{"compound": "a free-standing (101) film of 2 cation layers cut from tetragonal (P42/nmc) ZrO2", "system": "indexed on a 3.6 × 3.6 × 5.2 Å cell, in-plane lattice relaxed, with areas as cut, bare", "method": "r2SCAN+rVV10", "remark": "not checked against measurements; the film left that phase as it relaxed, and what it became depends on the search", "mean bond length in cation plane 1 from each surface, averaged over both sides [Å]": 2.157}
{"compound": "(010) slab in vacuum with 7 cation layers cleaved from bulk θ-Al2O3 (space group C2/m)", "system": "bare slab, Miller indices for a 11.8 × 2.9 × 5.6 Å cell", "method": "r2SCAN+rVV10", "remark": "not checked against measurements; it may have no barrier to the lower form; only metastable", "mean bond length in cation plane 1 from each surface, averaged over both sides [Å]": 1.745, "mean bond length in cation plane 2 from each surface, averaged over both sides [Å]": 1.797, "mean bond length in cation plane 3 from each surface, averaged over both sides [Å]": 1.852, "mean bond length in cation plane 4 from each surface, averaged over both sides [Å]": 1.851}